With rev-vdW-DF2, we obtain for CH3NH2* on TiSi2(131) (C54 phase, Si/Ti termination, cell with a < b < c) (remark: this method missed its lab check on binding energies) a ΔG_ads (harmonic approximation, 200 °C, 10 Pa) of -0.41 eV, a ΔG_ads (harmonic approximation, 300 °C, 10 Pa) of -0.17 eV and a ΔG_ads (harmonic approximation, 400 °C, 10 Pa) of 0.06 eV.

With r2SCAN + Landauer transport, we obtain for the W-W contact between bcc (001) faces with interfacial N at 8.3 at/nm² (sequence from the lowest layer up, close-packed atomic rows parallel to each other) (remark: this method missed its lab check on sharp joins of pure metals; an idealized interface; it has moments that may be an artifact) an area-normalized resistance of 1.23 fΩ m², an electron reflection coefficient R (mean) of 52.2 % and an area-normalised Landauer conductance, G/A of 0.4234 ×10¹⁵ S/m².

Calculations on 3-hexyne adsorbed on clean Mo(110) (supercell area of 1.12 nm²) with transition-state theory on rev-vdW-DF2//r2SCAN+rVV10 (remark: this method missed its lab check on desorption) yield an activation energy of non-dissociative desorption at 250 °C (Arrhenius) of 4.13 eV, a log10 of the rate coefficient for molecular desorption in s⁻¹ at 150 °C of -30.3, a log10 of the rate coefficient for molecular desorption in s⁻¹ at 250 °C of -20.9, a log10 of the rate coefficient for molecular desorption in s⁻¹ at 350 °C of -14.5 and a log10 of the rate coefficient for molecular desorption in s⁻¹ at 450 °C of -10.0.

Calculations on an O atom (of a hydroxyl; neighbours Ga at 1.89 Å (which has 3 O), Ga at 1.95 Å (4 O); H at 0.988 Å; 0.99 Å from the defect) at an O vacancy holding two H (charge +2; as one H on metal and a hydroxyl; the missing O was bonded to 1 Ga and 3 Zn; nearest metals Ga at 1.7 Å, Zn at 2.0 Å, Zn at 2.1 Å, Zn at 2.4 Å and Ga at 3.3 Å) in amorphous In-Ga-Zn oxide (In:Ga:Zn = 1:3:6) with r2SCAN ΔSCF (remark: a learned potential made the glass; includes a lasting rearrangement of the glass; without the cell's charged background, about 0.2 eV higher per unit of positive charge) yield an O 1s XPS binding energy shift vs. the mean over O atoms in the defect-free film of 1.89 eV.

With PBEsol on r2SCAN geometries, we obtain for one impact of a neutral 25 eV Cl atom on clean Ru(0001) (normal impact on a slab at 0 K, aimed 0.1 Å away from the topmost Ru, with a top Ru atom 0.10 Å off the incident axis and another Ru, 2.0 Å deep, 1.48 Å off it, taken when the force acting on the projectile is strongest) (remark: not checked against measurements; one trajectory, not a mean) a potential energy with respect to the substrate at rest and the projectile at infinite separation of 17.69 eV.

Calculations on AlN(10-10), with one OH on each top Al and one H on each top N, after adsorbing 6.5 HF per nm² (cell area 0.93 nm²) with r2SCAN+rVV10 (remark: a rebuilt layer, which a real surface needn't reach; the starting surface has a lower form) yield a mean Bader charge of added H bonded to 1 N of 0.37 e and an average H–N distance for added H with 1 bonded N neighbours of 1.017 angstrom.

With HSE06 ΔSCF on r2SCAN geometries, we obtain for a Zn atom (neighbours O at 1.85, 1.93, 2.00 and 2.11 Å; nearest metal Ga at 2.74 Å; 2.32 Å from the defect) at interstitial H (charge +1; as a hydroxyl; nearest metals Zn at 2.3 Å, In at 2.5 Å, In at 2.6 Å, Ga at 2.8 Å and Zn at 3.0 Å) in amorphous InGaZnO4 (remark: not checked against measurements; a learned potential made the glass; without the cell's charged background, about 0.2 eV higher per unit of positive charge) a Zn 2p XPS binding energy shift vs. the mean over Zn atoms in the defect-free film of 0.13 eV.

With r2SCAN+rVV10, we obtain for AlEt2Cl adsorbed on hydroxylated α-Al2O3(0001), with 15.3 bridging OH per nm² (molecularly adsorbed at 0.73 per nm²) a slab deformation energy of 0.60 eV, an adsorbate contribution to the deformation energy of 0.80 eV, an adsorbate-slab interaction energy, excluding deformation energies of -3.45 eV and a non-local dispersion part of the adsorption energy of -0.50 eV.

Calculations on the reaction Hf* + 4 F* + SiBr4(g) → Hf vacancy + HfF3Br(g) + SiFBr3(g) at a top Hf atom (originally bonded to 6 F) on HfF4(100) (1.52 nm² cell) with RPBE//r2SCAN+rVV10 (remark: r2SCAN+rVV10 missed its lab check on which materials etch) yield a net reaction energy per atom removed of 0.56 eV.

With HSE06 hybrid DFT, we obtain for an oxygen vacancy close to the interface between amorphous Al2O3 and (-201) β-Ga2O3 (5.4 Å from interface 2 in a-Al2O3, coordinated by 3 Al) (remark: one site in one model; a metastable level; not converged with the cell's size; this method missed its lab check; includes rebonding) a vertical level above valence band of β-Ga2O3 (charge 0 to +1) of 1.64 eV, an E_rel (q: 0 → +1, after the vertical transition) of 2.17 eV and a configuration-coordinate difference ΔQ between the +1 and 0 charge states of 9.8 amu^½ Å.

With rev-vdW-DF2, we obtain for C2H4 on Si-terminated RhSi(011) (MnP prototype, axes b < a < c) a shortest C-Si distance (adsorbate C, surface Si) of 1.95 angstrom, an intra-adsorbate C–H bond length of 1.10 angstrom and an adsorbate C–C bond length of 1.57 angstrom.

With r2SCAN+rVV10, we obtain for a tetragonal PbTiO3(001) film (space group P4mm) between two short-circuited RuO2-terminated SrRuO3(001) electrodes (abrupt interfaces, cubic-phase perovskite SrRuO3 strained to match a single-domain, PbO-terminated film of 17 cation planes) (remark: this method missed its lab check; a band edge is near the Fermi level in r2SCAN+rVV10, so carriers may spill into the film; includes any change in the interface's bonding) an electron barrier change ΔΦ_n upon polarization switching (away from the electrode minus toward it) of 1.32 eV, a Δφ_Bn on switching P from pointing toward the electrode to pointing away from it, scaled to the thick-film limit of 1.79 eV and a λ_eff of 0.086 angstrom.

Calculations on [Ru(C3H4N2)2(H2O)4]3+ in water (octahedral, doublet, ligand bound by 2 ring N, protonated at ring N ×2; ligand, in any protonation state: imidazole) with ωB97M-V/SMD//B3LYP-D4 with no outer waters yield a ligand ring N–Ru Wiberg bond order of 0.55, a min. Ru–O(aqua) Wiberg bond order (WBO) of 0.31 and a Ru–H₂O Wiberg bond order (highest value) of 0.33.

Calculations on a wurtzite-type Al0.67Sc0.33N(0001) capacitor with Ti-terminated TiN(111) electrodes at zero bias (8 cation planes thick, ordered alloy with zigzag chains of the rarer cation, at +2% biaxial strain, rock-salt TiN strained to fit the film, abrupt single-domain model, at the interface that the polarization points toward) with r2SCAN+rVV10 (remark: not checked against measurements) yield a density of atomic contacts across the interface between film-side Sc and electrode-side Ti of 24.3 per nm², a shortest Sc(film)–Ti(electrode) distance of 2.77 angstrom, an interatomic distance averaged over Sc(film)···Ti(electrode) contacts of 3.71 angstrom, a density of atomic contacts across the interface between film-side Al and electrode-side Ti of 20.9 per nm², a shortest Al(film)–Ti(electrode) distance of 2.98 angstrom and an interatomic distance averaged over Al(film)···Ti(electrode) contacts of 3.00 angstrom.

With DFT (PBEsol), we obtain for oxygen-deficient Al-doped rutile TiO2 (2 Ti-site Al and 1 O vacancy in 8 f.u.) (lowest-energy ordering found, (001) film commensurate with its RuO2 substrate, monoclinic Cm, ideal rutile axes chosen so that a ≤ b, single domain, mechanically clamped response at 0 K) (remark: the same calculation in r2SCAN+rVV10 missed its lab check; r2SCAN+rVV10 missed a lab check of how strain shifts anatase's soft mode; undoped rutile TiO2 comes out much too soft) an out-of-plane polarization change ΔP_⊥ under a field of 1 MV/cm applied in the softer sense of 6.58 μC/cm² and an out-of-plane energy storage density at 1 MV/cm (softer polarity) of 3.30 J/cm³.

With r2SCAN on r2SCAN+rVV10 geometries, we obtain for an N atom (in a molecule with no bond to the surface; bonded to 2 C and Ta; accepting an H bond from O) of intact adsorbed Ta(NMe2)5 on amorphous SiO2 with 4.1 OH per nm² (coverage 0.69 per nm²) (remark: one small patch, and a learned potential made the glass; the surface is metastable, as it has a lower form; at best metastable, as a reacted form is lower) a Bader charge on N in the ground state of -1.28 e, a N Bader charge (core-hole state, incl. hole charge) of -1.20 e and a core-hole-induced increase in the adsorbate's Bader electron count (overestimates CT) of 0.10.